DFT results

compound & case & theory & shortest adsorbate–surface N–Mo distance [angstrom] \\
\hline
Zr(NEtMe)4 adsorbed on bare Mo(110) & coverage 0.65 per nm², intact & rev-vdW-DF2 & 2.28 \\